Simulation summary

crystal & space group & functional & result \\
\hline
Na$_{2}$Au$_{3}$In & #53 & DFT-r2SCAN & calculated VBM–CBM gap 0.00 eV \\
Lu$_{2}$ThS$_{4}$ & #10 & DFT-PBEsol & PBEsol temperature derivative of pressure at constant volume and 300 K 1.90 MPa/K \\
La$_{2}$NiAlO$_{6}$ & #155 & r²SCAN+U & calculated VBM–CBM gap 0.00 eV \\
Li$_{3}$Nb$_{6}$O$_{11}$ & #164 & DFT-r2SCAN & largest atom-resolved magnetic moment 0.17 μ_B; magnetisation μ$_{0M}$ 0.15 T; absolute DOS spin polarization at E$_{F}$ 95 %; energetic preference for ferromagnetism over the lowest-lying alternative ordering 0.1 meV per magnetic atom \\
PH2Cl & P21 & r²SCAN+D4 & enthalpy of formation -0.28 eV per atom \\
Zr$_{2}$V$_{3}$Si$_{3}$B & #63 & DFT-r2SCAN & magnetization M 0.00 Bohr magnetons per atom \\
Zn$_{2}$TcO$_{4}$ & #44 & Slack's formula on r²SCAN's elastic constants & lattice thermal conductivity estimated with the Slack equation at 300 K 3.7 W/m-K \\
ZrBrCl & #62 & r²SCAN+D3 & enthalpy of formation -1.76 eV per atom \\
CsCr$_{5}$Te$_{2}$Se$_{6}$ & #12 & DFT-r2SCAN & cell volume per atom 24.1 Å^3/atom \\
manganese(II) bromide & #12 & r²SCAN+U & cell volume per atom 27.4 Å^3/atom \\
GdSc$_{3}$(BO$_{3}$)$_{4}$ & #155 & DFT-r2SCAN & density 4.03 g cm⁻³; energy relative to the most stable decomposition products 8 meV per atom; atomization energy per atom 7.02 eV per atom \\
CsLuSiS$_{4}$ & #19 & the Bethe-Salpeter equation (on r²SCAN's bands) & E$_{b}$^BSE (lowest singlet exciton) 0.619 eV; energy of the first bright exciton relative to the lowest singlet exciton 368 meV; splitting between the lowest singlet and the first non-dark singlet 53 meV; singlet–triplet energy gap ΔE$_{ST}$ 40.5 meV \\
WMoSe4 & Pmma & r²SCAN+rVV10 & enthalpy of formation -0.69 eV per atom \\
Ta$_{4}$Co$_{3}$ & #220 & DFT-PBE & cell volume per atom 15.4 Å^3/atom \\
CsNaCu$_{6}$S$_{4}$ & #12 & DFT-r2SCAN & magnetization M 0.00 Bohr magnetons per atom \\
Rb2FeAuCl6 & C2/m & r²SCAN+U+rVV10 & cell volume per atom 26.1 Å^3/atom \\